Task: estimate the SevenNet-0 (machine-learned potential) result for sillimanite (Al2SiO5) (Pnma, no. 62) (-1.5% biaxial strain in the (100) plane).
Answer: strain energy 4.380 meV atom⁻¹ and mean in-plane normal stress in the tension-positive convention -4.401 GPa

Q: What does PET-OMat-S (machine-learned potential) give for YScSi2O7 (C2, no. 5) (+1.5% biaxial strain in the (001) plane)?
A: The strain energy is 3.577 meV atom⁻¹ and the mean in-plane normal stress in the tension-positive convention is 3.067 GPa.

Q: What does GGA-PBEsol give for Sc3Ga2N5 (I4/mmm, no. 139) (+3% biaxial strain in the (100) plane, other dimensions held)?
A: The strain energy is 29.33 meV atom⁻¹ and the mean in-plane normal stress in the tension-positive convention is 14.12 GPa.

Task: estimate the MACE-MPA-0 (machine-learned potential) result for BaVO2S (Pmm2, no. 25) (+1.5% uniaxial strain along [010]) (remark: doubtful: it relaxed to a cell whose proportions differ from the given one's by over 8%).
Answer: strain energy 1.599 meV atom⁻¹ and uniaxial stress (+ tensile, − compressive) 1.811 GPa